SnTeSe in C2/m was studied in r2SCAN+rVV10 shifted to the HSE06 gap, where its n (λ = 589 nm, E at 16° to a) equals 3.42, its refractive index along the b axis at 589 nm equals 4.02 and its refractive index (589 nm, 13° from c) equals 4.11. layered perovskite Sr2Nb2O7 in Cmc2_1 was studied in r2SCAN shifted to the HSE06 gap, where its n (E ∥ a, λ = 589 nm) equals 2.11, its refractive index along the b axis at 589 nm equals 2.09 and its refractive index along the c axis at 589 nm equals 2.14. In experiments on Sr2Nb2O7 (Cmc21), the refractive index is 2.06 (at 589 nm, least principal value) and the refractive index is 2.16 (at 589 nm, middle principal value). Within r2SCAN+rVV10 shifted to the HSE06 gap, Rb2PrSmSe4 in P2/m is found to have an index of refraction at 589 nm for light polarized perpendicular to the ab-plane of 2.32, a refractive index along the b axis at 589 nm of 2.50 and a n (E ∥ a, λ = 589 nm) of 2.50. Within r2SCAN+rVV10 shifted to the HSE06 gap, SiBr2Cl2 in C2/c is found to have a n (λ = 589 nm, E at 20° to a) of 1.72, a refractive index along the b axis at 589 nm of 1.75 and a refractive index (589 nm, 47° from c) of 1.79. Ac2O(CN2)2 in C2/c was studied in r2SCAN shifted to the HSE06 gap, where its n (λ = 589 nm, E at 34° to a) equals 1.88, its refractive index along the b axis at 589 nm equals 2.05 and its refractive index (589 nm, 49° from c) equals 2.22. C13H13NOS in Pc was studied in r2SCAN+rVV10 shifted to the HSE06 gap, where its RI at 589 nm (close to the ab-plane normal) equals 1.70, its refractive index along the b axis at 589 nm equals 1.81 and its n (λ = 589 nm, E at 6° to a) equals 2.10. KSnPS4 in P2_1/c was studied in r2SCAN shifted to the HSE06 gap, where its refractive index (589 nm, 12° from c) equals 2.33, its refractive index along the b axis at 589 nm equals 2.56 and its n (λ = 589 nm, E at 51° to a) equals 2.58. Within r2SCAN+U+rVV10 shifted to the HSE06 gap, FeScO2Cl2 in Pmm2 is found to have a n (E ∥ a, λ = 589 nm) of 2.14, a refractive index along the b axis at 589 nm of 2.03 and a refractive index along the c axis at 589 nm of 2.01. K4GeO4 in P-1 was studied in r2SCAN shifted to the HSE06 gap, where its refractive index (589 nm, 20° from c) equals 1.63, its index of refraction at 589 nm along a principal axis tilted 20° from b equals 1.63 and its n (λ = 589 nm, E at 41° to a) equals 1.64. Within r2SCAN shifted to the HSE06 gap, LiCeAgSe3 in P2_1/m is found to have a refractive index (589 nm, 54° from c) of 2.43, a n (λ = 589 nm, E at 35° to a) of 2.83 and a refractive index along the b axis at 589 nm of 3.28. RbKSiSe2S in C2/m was studied in r2SCAN+rVV10 shifted to the HSE06 gap, where its refractive index along the b axis at 589 nm equals 1.93, its refractive index (589 nm, 60° from c) equals 2.06 and its n (λ = 589 nm, E at 26° to a) equals 2.12. Within r2SCAN+rVV10 shifted to the HSE06 gap, Cs3Ca2I2Cl5 in I4/mmm is found to have a n(E ⊥ c) at 589 nm of 1.74 and a refractive index along the c axis at 589 nm of 1.76. Within r2SCAN shifted to the HSE06 gap, LiPoO2Br in P2_1/m is found to have a refractive index (589 nm, 36° from c) of 2.13, a n (λ = 589 nm, E at 36° to a) of 2.23 and a refractive index along the b axis at 589 nm of 2.24. Within r2SCAN+U shifted to the HSE06 gap, SrFeBP2O8(OH)2 in C2/c is found to have a n (λ = 589 nm, E at 39° to a) of 1.70, a refractive index (589 nm, 12° from c) of 1.74 and a refractive index along the b axis at 589 nm of 1.75. Within r2SCAN+rVV10 shifted to the HSE06 gap, Rb3BiSc2Se6 in C2/m is found to have an index of refraction at 589 nm for light polarized perpendicular to the ab-plane of 2.52, a refractive index along the b axis at 589 nm of 2.83 and a n (E ∥ a, λ = 589 nm) of 2.84. Within r2SCAN+U shifted to the HSE06 gap, Bi2InCrO6 in P21/c is found to have a refractive index along the b axis at 589 nm of 2.49, a refractive index (589 nm, 45° from c) of 2.51 and a n (λ = 589 nm, E at 10° to a) of 2.52.